formula; symmetry; system; theory; remark; result; lab value
Sn₃P₄; P4̄3m, no. 215; at the lattice parameters of Ge₃P₄; DFT-PBEsol; -; "density of states within about 0.2 eV of the Fermi level 0.114 states/eV per atom; shear modulus (Hill average) 33.59 GPa; Young's modulus (Hill average) 89.49 GPa; elastic constant C11 117.4 GPa; elastic constant C12 74.61 GPa; elastic constant C44 45.45 GPa"; -
Ge₃Se₄; C2/m, no. 12; -0.8% equibiaxial strain in (010); DFT (r2SCAN); -; "longest distance from Se to its first shell of neighbours 2.839 Å; strain normal to the (010) plane 0.599 %"; -
Al₄FeCr₃; P4/mmm, no. 123; -; DFT-PBEsol; not the ground state; net moment 1.06 μB per atom; -
Pb7S6Te; R-3m; -; PET-MAD-S 1.6 (machine-learned potential); -; volume 27.9 Å³ per atom; -
ZnSnSe₂; P3m1, no. 156; -; PET-OMAD-S+D3(BJ) (machine-learned potential); -; "shear modulus (Hill average) 15.06 GPa; Young's modulus (Hill average) 39.36 GPa; elastic constant C11 71.77 GPa; elastic constant C12 35.13 GPa; elastic constant C13 16.93 GPa; elastic constant C33 42.19 GPa"; -
SnPtY; F4̄3m, no. 216; -; DFT-PBEsol; -; volume 23.6 Å³ per atom; -
Pt₃CuAu₂La₂; Cm, no. 8; -; DFT-PBEsol; -; volume 19.8 Å³ per atom; -
CsScSe₂O₈; P3̄m1, no. 164; at the lattice parameters of ScTlSe₂O₈; mTASK; doubtful; hole mass (harmonic mean over directions) 2.664 m_e; -
K2BaSiSe4; I-42m; -; DFT (r2SCAN); -; hole mass (harmonic mean over directions) 1.093 m_e; -
Cu₅NiPt₄; P4/mmm, no. 123; -; DFT (r2SCAN); -; "density of states within about 0.2 eV of the Fermi level 0.863 states/eV per atom; spin polarisation near the Fermi level -29.01 %; largest spin moment on one atom 0.465 μB"; -
Ag₂Nb; Immm, no. 71; at the lattice parameters of NbPt₂; MACE-MPA-0 (machine-learned potential); -; "shear modulus (Hill average) 54.40 GPa; Young's modulus (Hill average) 149.7 GPa; Poisson's ratio (Hill average) 0.376; longitudinal speed of sound in a polycrystal 5.104 km/s; transverse speed of sound in a polycrystal 2.277 km/s; elastic Debye temperature 301.8 K"; -
cubic LaAlO3; Pm-3m; +2% biaxial strain in the (001) plane, other dimensions held; LDA (VWN); -; calculated band gap 3.18 eV; unstrained LaAlO3 (perovskite, R-3c): band gap 5.6 eV